| Compound | Space group | Case | Method | Electron effective mass [m₀] |
|---|---|---|---|---|
| SrTi₃O₇ | P2₁/m, monoclinic | +1% [100] uniaxial strain | r²SCAN | 1.67 |